Compound  Symmetry  Functional  Density of states within about 0.2 eV of the Fermi energy [states/eV per atom]  Fermi velocity averaged over the Fermi surface [10⁵ m/s]
LaYS2  R-3m  PBEsol  0.500  6.494